Computed values

HSE predicts that Pb3O4 (Pbam) (+1% biaxial strain in the (001) plane) has a mean electron effective mass of 0.48 m_e. r2SCAN+D3(BJ) gives C4H16Cl6N2Pt (Immm, #71) (2 GPa) (remark: doubtful) a mean electron effective mass of 1.24 m_e. GGA-PBEsol gives CoGaO3 (P63/mmc, #194) a mean electron effective mass of 2.24 m_e. GGA-PBEsol gives SnTiO3 (Amm2) (on the lattice of GeTiO3) a mean electron effective mass of 0.90 m_e. MVS gives Ag2LaS4Y (I-4m2, #119) a mean electron effective mass of 0.31 m_e. GGA-PBEsol gives As2Ba4NPZn2 (Pm, #6) ((001) in-plane biaxial strain of -1%) (remark: doubtful) a mean electron effective mass of 0.31 m_e. r²SCAN predicts that CdIn2O6Si (R3, #146) (ε_[0001] = +4.5%, uniaxial) has a mean electron effective mass of 0.22 m_e. MGGAC gives AlIn4P4Sb (Imm2, #44) (1 GPa) a mean electron effective mass of 0.17 m_e. DFT-LDA predicts that B2CdO4 (I4/m, #87) (ε_[001] = -1.2%, uniaxial) has a mean electron effective mass of 0.58 m_e. r²SCAN predicts that γ-TeO2 (P212121) (+6.75% shear strain between [010] and [100]) has a mean electron effective mass of 0.65 m_e. optB88-vdW predicts that H8PbSr2 (C2/m, #12) has a mean electron effective mass of 0.62 m_e. optPBE-vdW predicts that weberite-type La3NbO7 (Pnma, #62) (+2.4% biaxial strain parallel to (100), zero out-of-plane strain) (remark: doubtful) has a mean electron effective mass of 1.52 m_e.